Within r2SCAN+rVV10//rev-vdW-DF2, the elementary step NH(ads) + O(ads) → OH(ads) + N(ads) on Ru(10-15) (remark: not checked against measurements) is found to have a reaction energy with each species adsorbed separately of 0.09 eV.